First-principles data

At the DFT-r2SCAN level, As2In2O7Sr [R32, #155] shows a VB1–VB2 splitting of 0.08 eV. At the DFT-r2SCAN level, K3Al2H9 [P63/mmc] shows a VB1–VB2 splitting of 0.07 eV. At the r²SCAN+rVV10 level, AgLaS2SeSr [Cmcm, #63] shows a VB1–VB2 splitting of 0.00 eV. According to DFT-r2SCAN, Ba5Mo2N7 [P-1] has a VB1–VB2 splitting of 1.04 eV. According to r²SCAN+rVV10, SrTe4Y2 [P2/m, #10] has a VB1–VB2 splitting of 0.00 eV. According to r²SCAN+rVV10, Sr5As2OSe [Cmc21] has a VB1–VB2 splitting of 0.09 eV. According to DFT-r2SCAN, BaO4SiSr [P2_1/m, #11] has a VB1–VB2 splitting of 0.04 eV. According to DFT-r2SCAN, B3Ba4KO9 [Ama2, #40] has a VB1–VB2 splitting of 0.00 eV. According to DFT-r2SCAN, Hf2K3LiS6 [C2/m, #12] has a VB1–VB2 splitting of 0.00 eV. At the DFT-r2SCAN level, OsSbSe [P21/c] shows a VB1–VB2 splitting of 0.00 eV. At the r²SCAN+rVV10 level, C6H8Cl2O4Pb2 [P21/c] shows a VB1–VB2 splitting of 0.00 eV. According to r²SCAN+rVV10, CdCl6TbTl [P-31c, #163] has a VB1–VB2 splitting of 0.33 eV. At the r²SCAN+rVV10 level, AgCdCuSiTe4 [I-4, #82] shows a VB1–VB2 splitting of 0.00 eV. According to DFT-r2SCAN, AgScSe2 [R3m, #160] has a VB1–VB2 splitting of 0.00 eV. According to DFT-r2SCAN, F4HgK2 [Fdd2, #43] has a VB1–VB2 splitting of 0.00 eV. At the r²SCAN+rVV10 level, C10H18Cl2N2O4Zn [C2/c] shows a VB1–VB2 splitting of 0.00 eV. At the DFT-r2SCAN level, InNbO3 [R-3, #148] shows a VB1–VB2 splitting of 2.90 eV. At the r²SCAN+rVV10 level, C6H9ClN2O6S [P21] shows a VB1–VB2 splitting of 0.00 eV. According to r²SCAN+rVV10, Fr2KSbI6 [Fm-3m] has a VB1–VB2 splitting of 0.20 eV. According to r²SCAN+rVV10, Ga2Na2Se3Te [C2, #5] has a VB1–VB2 splitting of 0.46 eV. According to DFT-r2SCAN, HSSm [P-6m2, #187] has a VB1–VB2 splitting of 1.20 eV. According to DFT-r2SCAN, barium cerate [Pnma, #62] has a VB1–VB2 splitting of 0.00 eV. At the r²SCAN+rVV10 level, GaI4NaRb2 [P2/m, #10] shows a VB1–VB2 splitting of 0.86 eV. According to DFT-r2SCAN, Ca(BF4)2 [C2/c] has a VB1–VB2 splitting of 0.00 eV.